Simulation summary

At the r²SCAN + spin-orbit coupling level, Al3BC in P63/mmc (remark: The undoped crystal's own electrons and holes change the coefficient by 10 μV/K or more up to 10¹⁸ per cm³ at 600 K and up to 10¹⁹ at 900 K, and the second set's often at heavier doping and lower temperature too. Those values hang on the gap, and on giving electrons and holes the same relaxation time. r2SCAN usually makes a gap too narrow. HSE06 gives these bands a gap of 0.99 eV) shows a Seebeck coefficient at zero doping and 600 K with 1/τ(E) ∝ DOS(E) of -468 μV K⁻¹ and a Seebeck coefficient at zero doping and 900 K with 1/τ(E) ∝ DOS(E) of -319 μV K⁻¹.
According to HSE06 hybrid DFT, NdN in #225 has a Seebeck coefficient at zero doping and 300 K with 1/τ(E) ∝ DOS(E) of -805 μV K⁻¹, a Seebeck coefficient at zero doping and 600 K with 1/τ(E) ∝ DOS(E) of -451 μV K⁻¹ and a Seebeck coefficient at zero doping and 900 K with 1/τ(E) ∝ DOS(E) of -330 μV K⁻¹.
According to r²SCAN + spin-orbit coupling, Zr$_2$Ni$_2$GaSb in #122 (remark: The undoped crystal's own electrons and holes change the coefficient by 10 μV/K or more up to 10¹⁸ per cm³ at 600 K and up to 10²⁰ at 900 K, and the second set's often at heavier doping and lower temperature too. Those values, of which some even have their sign reversed, hang on the gap, and on giving electrons and holes the same relaxation time. HSE06 gives these bands a gap of 0.71 eV) has a Seebeck coefficient at zero doping and 600 K with 1/τ(E) ∝ DOS(E) of -576 μV K⁻¹ and a Seebeck coefficient at zero doping and 900 K with 1/τ(E) ∝ DOS(E) of -421 μV K⁻¹.
At the r²SCAN + spin-orbit coupling level, 2H-LiNbS$_2$ in #194 (remark: The undoped crystal's own electrons and holes change the coefficient by 10 μV/K or more up to 10¹⁸ per cm³ at 900 K, and the second set's often at heavier doping and lower temperature too. Those values hang on the gap, and on giving electrons and holes the same relaxation time. r2SCAN usually makes a gap too narrow. HSE06 gives these bands a gap of 1.13 eV) shows a Seebeck coefficient at zero doping and 600 K with 1/τ(E) ∝ DOS(E) of 585 μV K⁻¹ and a Seebeck coefficient at zero doping and 900 K with 1/τ(E) ∝ DOS(E) of 410 μV K⁻¹.